First-principles data

Compound	Case	Theory	Effective coordination number of Mg	Mean bond length of Mg [Å]	Effective coordination number of Hf	Mean bond length of Hf [Å]	Effective coordination number of Zr	Mean bond length of Zr [Å]
Pca2₁ Hf0.5Zr0.5O2 with 6.25% Mg on cation sites, compensated by vacancies on 3.12% of O sites	on a (111) polar-phase template at 0% epitaxial strain, in its own energetically favored orientation, one Hf15Zr15Mg2O62 quasirandom configuration	r2SCAN+rVV10	5.1	2.077	6.6	2.123	6.6	2.141